Calculations on GeSi$_{11}$C$_{12}$ (Pm, monoclinic) with HSE06+D3 yield a formation energy of -0.29 eV/atom.